First-principles data

BaCeAuSe3 (space group Cmcm) was studied in r2SCAN+rVV10, where its electron mass parallel to the a-axis equals 0.98 m_0, its electron effective mass along [010] equals 1.9 m_0 and its me*[001] equals 2.8 m_0.